crystal; system; theory; remark; result
a free-standing (100) film of 6 cation layers cut from monoclinic (P21/c) HfO2; with 1 H2O taken up on each face per 27 Å² cell; HSE06 on r2SCAN+rVV10 geometries; "not checked against measurements; sensitive to the arrangement of H; the k-mesh can miss a band edge"; mean electron affinity χ of the two faces, referenced to the bulk conduction band minimum 2.04 eV
surface-hydroxylated anatase TiO₂(001) (4.7 OH_t/nm²); "surface Ti atom (bonded to 4 O, and to 2 F of the adsorbate; 1.6 Å below the adsorbate-free surface's top heavy atom; one of 2 alike) beside reacted MoF6 (split into F5MoO (with O from the slab, on Ti) and F (on Ti)), surface coverage 0.78 nm⁻²"; r2SCAN on r2SCAN+rVV10 geometries; "the real surface's full reconstruction is left out; other products may be lower"; "ground-state QTAIM charge of Ti 2.37 e; Bader charge of Ti with the core hole (hole charge included) 2.18 e; initial-state Ti 2p3/2 CLS range over like atoms (max − min) 0.18 eV"
water-induced rupture of the Ge–Ge bond in the model SiGe cluster GeH(SiH₃)₂-GeH₃ in aqueous medium; direct mechanism in pure water, no adduct, 3 extra explicit H2O; ωB97M-V/SMD//B3LYP-D4; "this method missed its lab check; the change with temperature is unreliable; ωB97M-V's barriers for Ge and SiGe are far above those from measured etch rates"; "ΔG‡ at 80 °C (maximum rise in G from the reactants or any prior minimum) 195.8 kJ/mol; log10 of the per-bond transition state theory rate in s⁻¹ at 80 °C in pure H2O -16.1; ΔG‡ at 160 °C (maximum rise in G from the reactants or any prior minimum) 207.6 kJ/mol; log10 of the per-bond transition state theory rate in s⁻¹ at 160 °C in pure H2O -12.1"
PtF₃(ads) → PtF₂(ads) + F(ads) on Si-terminated PtSi(011) (axes b < a < c); -; RPBE//rev-vdW-DF2; this method puts whole depositions too far uphill; reaction energy E_rxn, non-interacting separate adsorbates -1.26 eV
amorphous Si2N2O; one He atom, at one cell's bottleneck, in a ring of 6 Si, 4 N and 2 O atoms, centred 1.88 Å from the nearest atom of the undisturbed glass, closest contact He to O 2.02 Å; r2SCAN on r2SCAN+rVV10 geometries; "not checked against measurements; a learned potential made the glass"; "Ea for permeation (highest transition state on the easiest route through the glass vs. the free gas) 1.23 eV; diffusion activation energy ED (maximum along the most favourable pathway through the glass, measured from the most stable site) 1.20 eV"
clean (110) facet of W; "reaction Si2Cl6 → Si(SiCl3)Cl2* + Cl* at a full inhibitor layer of (dimethylamino)trimethylsilane (bound by SiMe3(NMe2) → SiC5H14N* + ½ H2; 2.0 per nm²), less one molecule per cell,, 1.48 nm² supercell"; r2SCAN+rVV10; "not checked against measurements; an unconfirmed saddle; other bonds change too"; "transition-state energy relative to the separated reactants -4.23 eV; transition-state energy difference between the inhibited and uninhibited surfaces (inhibited − uninhibited, each at its best site) -3.48 eV"
NH₂/NH-terminated a-Si₃N₄ (4.3 NH₂ nm⁻², 4.3 NH nm⁻²); Ta atom (bonded to 5 Cl, and to N of the surface) of intact adsorbed TaCl5, surface coverage 0.86 nm⁻²; r2SCAN+rVV10; "one small patch, and a learned potential made the glass; the surface is metastable, as it has a lower form; a bond of the surface opens"; "Ta-Cl bond length (min) 2.31 Å; largest bonded Ta–Cl distance 2.45 Å; Ta(adsorbate)-N(surface) bond distance 2.02 Å; height along the surface normal, measured from the adsorbate-free slab's topmost heavy atom 0.9 Å"
amorphous InGaZnO4 with 6.9 OH per nm²; "surface Ga atom (bonded to 4 O, and to N of the adsorbate; 2.6 Å below the adsorbate-free surface's top heavy atom) beside intact adsorbed N2H4, coverage 0.86 per nm²"; PBEsol ΔSCF on r2SCAN+rVV10 geometries; "its lab check passed, but had no case like this; one small patch, and a learned potential made the glass; the surface is metastable, as it has a lower form; its calibration, in a metal, may not carry over"; Ga 2p3/2 BE (vs. E_vac of the adsorbate-free surface, one-point calibration to experiment) 1121.77 eV
monoclinic ZrO₂, space group P21/c; in-plane lattice fixed to the polar phase's (001) plane at +2% biaxial strain, most stable orientation of this phase; PBEsol; not checked against measurements; "⟨ε^S⟩, static relative permittivity 20.4; static out-of-plane κ at fixed strain, long and twofold axes in the film plane 23.3; mean electronic dielectric constant 5.28; lowest principal clamped static permittivity ε^S 17.2; second-largest principal static permittivity at constant strain 20.8; greatest principal value of the static relative permittivity tensor at zero strain change 23.3"
Mg–Sn pair (neutral atoms, isolated); lowest electronic state found, head-on collision, vs. center-of-mass energy; scalar-relativistic ωB97M-V; not checked against measurements; "apsis of the collision at 1 eV 2.132 Å; apsis of the collision at 3 eV 1.937 Å; apsis of the collision at 10 eV 1.628 Å; apsis of the collision at 30 eV 1.312 Å; apsis of the collision at 100 eV 1.012 Å; apsis of the collision at 300 eV 0.771 Å"
cubic (zinc blende) AlN with 4.17% cation substitution by Be and 4.17% anion substitution by O; 0 GPa, Al₄₆Be₂N₄₆O₂ quasirandom supercell, single configuration; r²SCAN; the same calculation in HSE06 missed its lab check; calculated E_gap (counting any defect levels) 3.85 eV
the reaction CH3CCH* → CH3C* + CH* on Al/Ni-terminated NiAl(110); -; r2SCAN+rVV10//rev-vdW-DF2; the same calculation in rev-vdW-DF2 missed its lab check; "intrinsic activation energy of the surface step, from the adsorbed reactant 1.68 eV; ETS − E(gas-phase reactant) -0.61 eV"